Calculated properties

Compound & Space group & System & Method & Remark & E_f [eV] \\
\hline
SnCuBa & #187 & neutral Ba-site vacancy, 24-atom supercell, elemental reference states & HSE06 & doubtful: it includes the strain energy of another functional's geometry & 3.7 \\